{"formula": "orthorhombic YNbO₄", "sg": "Cmmm", "xc": "DFT-PBE", "average electron effective mass [m0]": 0.89}
{"formula": "rhombohedral Li₄AgCuP₂", "sg": "R3m", "xc": "DFT-PBEsol", "average electron effective mass [m0]": 0.10}
{"formula": "cubic Al₄MgZnO₈", "sg": "F-43m", "case": "+2% (111) biaxial strain", "xc": "DFT-PBE", "average electron effective mass [m0]": 0.34}
{"formula": "orthorhombic CaZrO₃", "sg": "Pnma", "xc": "DFT-PBEsol", "average electron effective mass [m0]": 0.73}
{"formula": "GeSiO4", "sg": "C2", "case": "-2.4% biaxial strain in the (001) plane", "xc": "vdW-DF-cx", "average electron effective mass [m0]": 0.85}
{"formula": "trigonal YScLa₂O₆", "sg": "P-3m1", "xc": "DFT (r2SCAN)", "average electron effective mass [m0]": 0.55}
{"formula": "rock-salt AgBr", "sg": "Fm-3m", "xc": "DFT (LDA)", "average electron effective mass [m0]": 0.18, "measured": "electron mass = 0.29 m_e (weighted average over directions)"}
{"formula": "cubic ordered CsCl₀.₅Br₀.₅", "sg": "Fm-3m", "xc": "DFT-PBEsol", "average electron effective mass [m0]": 0.32}
{"formula": "trigonal MgZnSSe", "sg": "P3m1", "xc": "DFT (LDA)", "average electron effective mass [m0]": 0.16}
{"formula": "monoclinic GaAlO₃", "sg": "C2/m", "xc": "DFT (LDA)", "average electron effective mass [m0]": 0.34}
{"formula": "tetragonal SrPdF₄", "sg": "I4/mcm", "xc": "DFT-PBE", "average electron effective mass [m0]": 1.86}
{"formula": "monoclinic In₂GaAlO₆", "sg": "Cm", "xc": "DFT-PBEsol", "average electron effective mass [m0]": 0.23}